Computed values

We ran GGA-PBEsol on the (1 0 0) alpha-V2O5 surface (3.5 Å film) and found that its ionisation energy is 7.65 eV.
When NiPtAl [No. 62] is calculated with r2SCAN meta-GGA, the calculated density is 11.91 g/cm3, the ⟨dNN⟩ is 2.492 Å, the lattice parameter a is 5.366 Å, the b is 3.808 Å, the length of lattice vector c is 7.663 Å and the average distance from Pt to its 13 nearest neighbors is 2.708 Å.
We ran r2SCAN meta-GGA on the (10-10) ZrNi3Ge2 surface [No. 194] (3.4 Å film) and found that its surface formation energy is 1.81 J/m².
When a neutral V_Na center in NaH [No. 225] (54-atom cell) is calculated with DFT-LDA, the net spin magnetization integrated over the cell is 0.998 μ_B and the maximum local spin moment is 0.027 μ_B.
We ran GGA-PBEsol on the (101) surface of SrGaAlSe4 [P4/nbm] (7.2 Å film) and found that its calculated VBM–CBM gap is 1.94 eV.
We ran r2SCAN meta-GGA on TiIrGa5 [No. 123] and found that its lattice parameter a is 4.168 Å and its length of lattice vector c is 6.508 Å.
When a neutral Se vacancy in Sb2SeTe2 [P21/m] (40-atom cell, from the pure elements) is calculated with rVV10, the formation enthalpy is 1.41 eV.
We ran r2SCAN meta-GGA on Cu substituting for Ge in alpha-PbO2-type GeO2 [Pbcn] (1 in 8) and found that its net spin magnetization integrated over the cell is 1.024 μ_B and its maximum local spin moment is 0.675 μ_B.
When the (0 0 1) Pt5NiCu6 surface [No. 71] (17.1 Å film) is calculated with HSE06 hybrid DFT (remark: doubtful: a missing or small moment may come from starting with too little spin, or none), the mean density of states in a window of roughly ±0.2 eV centred on EF is 0.470 states/eV per atom.
We ran PET-OMat-S (machine-learned potential) on a neutral V_Te center (next to 2 Hg and 2 Zn) in Hg3Zn3Se4Te2 [No. 8] (36-atom cell, from the pure elements) and found that its formation enthalpy is 1.26 eV.
We ran HSE06 hybrid DFT on Ta2NbW4 [No. 8] and found that its mean density of states in a window of roughly ±0.4 eV centred on EF is 0.556 states/eV per atom.
When ZrCoNiSn [No. 216] is calculated with MACE-MPA-0 (machine-learned potential), the polycrystalline P-wave velocity is 4.950 km s⁻¹, the speed of sound (shear waves, polycrystal) is 2.266 km s⁻¹ and the elastic Debye temperature θD is 304.9 K.
We ran MACE-MPA-0 (machine-learned potential) on the (11-20) BaSrPdGa surface [No. 160] (8.9 Å film) and found that its surface formation energy is 0.46 J/m².
We ran SG4 on Y4CuSn8 [No. 25] (remark: doubtful) and found that its mean density of states in a window of roughly ±0.4 eV centred on EF is 0.375 states/eV per atom.
We ran HSE06 hybrid DFT on a neutral Se_S center (site 4 of 5) in Cd5ZnS5Se [No. 8] (36-atom cell, from the pure elements) (remark: doubtful: it includes the strain energy of another functional's geometry) and found that its formation enthalpy is 0.06 eV.
When ZrSe2 [No. 166] is calculated with r2SCAN+D3(BJ), the directionally averaged hole effective mass (harmonic mean) is 0.283 m0.
When BaVF6 [No. 166] is calculated with MACE-MPA-0+D3(BJ) (machine-learned potential) (remark: doubtful: the cell is unstable against strain in DFT), the elastic stiffness c44 is 17.05 GPa, the νH is 0.311, the polycrystalline P-wave velocity is 4.368 km s⁻¹, the speed of sound (shear waves, polycrystal) is 2.287 km s⁻¹ and the elastic Debye temperature θD is 310.5 K.
When the (0 0 1) La2GaTe surface [No. 63] (13.1 Å film) is calculated with r2SCAN meta-GGA, the mean density of states in a window of roughly ±0.2 eV centred on EF is 0.771 states/eV per atom.
We ran r2SCAN meta-GGA on the (1 0 0) RaAgPoF surface [No. 129] (9.4 Å film) and found that its ionisation energy is 3.65 eV.
We ran r2SCAN meta-GGA on a Ga_Pb center in FrPbF3 [No. 161] (1 in 6) and found that its calculated widest gap in the density of states around EF is 3.035 eV and its calculated HOMO-LUMO energy gap ΔEHL is 0.166 eV.
We ran HSE06+D3(BJ) on a sheet of HfPt2Se3Te3 [No. 8] (1 layer) and found that its calculated VBM–CBM gap is 0.64 eV.
When Ag substituting for Co in L12 TaCo3 [Pm-3m] (1 in 24) is calculated with GGA-PBEsol, the mean density of states in a window of roughly ±0.4 eV centred on EF is 1.047 states/eV per atom.
We ran HSE06 hybrid DFT on ZrTiCu [No. 107] (remark: doubtful: it includes the strain energy of another functional's geometry) and found that its formation energy per atom is -0.09 eV per atom.
We ran GGA-PBEsol on Ba2GeBi2 [No. 12] and found that its V/N is 35.8 Å³ per atom.